- NiAgCu2 (P2/m): DFT-LDA N(E) within ~0.2 eV of EF 0.506 states/eV per atom, Fermi-surface average of vF 5.151 10⁵ m/s, G_VRH 57.93 GPa, Young's modulus (Voigt–Reuss–Hill average) 157.6 GPa, Poisson's ratio νH in the Hill approximation 0.360, longitudinal sound velocity vl (polycrystalline) 5.104 km/s
- SrPt2AlGe (P4/nmm): HSE06 hybrid DFT N(E) within ~0.2 eV of EF 0.476 states/eV per atom
- RbIrAsO6 (P312): vdW-DF-C09 N(E) within ~0.2 eV of EF 0.631 states/eV per atom, DOS spin polarization near EF 31.87 %, maximum local spin moment 0.560 Bohr magnetons
- Cd3PrBi2 (P-3m1): TASK N(E) within ~0.2 eV of EF 0.982 states/eV per atom, DOS spin polarization near EF 74.93 %, maximum local spin moment 2.243 Bohr magnetons
- Hf4MgC2As (P-6m2), +1.6% uniaxial strain along [0001], other dimensions held: DFT-LDA N(E) within ~0.2 eV of EF 0.619 states/eV per atom
- La2InO2 (I4/mmm), (001)-plane biaxial strain: -0.8%: r²SCAN+SOC N(E) within ~0.2 eV of EF 0.826 states/eV per atom, ΔE vs. the undeformed cell 0.589 meV/atom, average in-plane stress (σxx + σyy)/2 (tensile > 0) -0.865 GPa
- dizirconium carbide (P-3m1): r2SCAN meta-GGA N(E) within ~0.2 eV of EF 0.608 states/eV per atom, Fermi-surface average of vF 3.266 10⁵ m/s, G_VRH 53.62 GPa, Young's modulus (Voigt–Reuss–Hill average) 140.7 GPa, elastic tensor component C11 302.2 GPa, elastic tensor component C12 62.04 GPa
- InTe2 (P-3m1), (10-10)-plane biaxial strain: -0.5%: DFT (PBEsol) N(E) within ~0.2 eV of EF 0.535 states/eV per atom, Fermi-surface average of vF 8.136 10⁵ m/s, ΔE vs. the undeformed cell 0.301 meV/atom, average in-plane stress (σxx + σyy)/2 (tensile > 0) -0.344 GPa